{"compound": "LaPdTl", "space_group": "P-62m", "method": "r2SCAN, intrinsic part, bands filled at 300 K", "σSH (r2SCAN, spin ∥ spin current) [ħ/e S/cm]": 229, "spin Hall conductivity (r2SCAN) [ħ/e S/cm]": 138}
{"compound": "WOs3", "space_group": "P63/mmc", "method": "r2SCAN, intrinsic part, bands filled at 300 K", "σSH (r2SCAN, spin ∥ spin current) [ħ/e S/cm]": 254, "spin Hall conductivity (r2SCAN) [ħ/e S/cm]": -168}
{"compound": "Sc7C5", "space_group": "C2/m", "method": "r2SCAN, intrinsic part, bands filled at 300 K", "σSH (r2SCAN, spin ∥ spin current) [ħ/e S/cm]": 5, "spin Hall conductivity (r2SCAN) [ħ/e S/cm]": 1}
{"compound": "Sc4Ru7Ge6", "space_group": "Im-3m", "method": "r2SCAN, intrinsic part, bands filled at 300 K", "σSH (r2SCAN, spin ∥ spin current) [ħ/e S/cm]": 0, "spin Hall conductivity (r2SCAN) [ħ/e S/cm]": 340}
{"compound": "Hf3CuN", "space_group": "Cmcm", "method": "r2SCAN, intrinsic part, bands filled at 300 K", "σSH (r2SCAN, spin ∥ spin current) [ħ/e S/cm]": 168, "spin Hall conductivity (r2SCAN) [ħ/e S/cm]": -42}
{"compound": "Ta3AlB8", "space_group": "P6/mmm", "method": "r2SCAN, intrinsic part, bands filled at 300 K", "σSH (r2SCAN, spin ∥ spin current) [ħ/e S/cm]": 120, "spin Hall conductivity (r2SCAN) [ħ/e S/cm]": -457}
{"compound": "BiTeSe3", "space_group": "P21/m", "method": "r2SCAN, intrinsic part, bands filled at 300 K", "σSH (r2SCAN, spin ∥ spin current) [ħ/e S/cm]": 115, "spin Hall conductivity (r2SCAN) [ħ/e S/cm]": 3}
{"compound": "CaPt2B", "space_group": "P6222", "method": "r2SCAN, intrinsic part, bands filled at 300 K", "σSH (r2SCAN, spin ∥ spin current) [ħ/e S/cm]": 18, "spin Hall conductivity (r2SCAN) [ħ/e S/cm]": 206}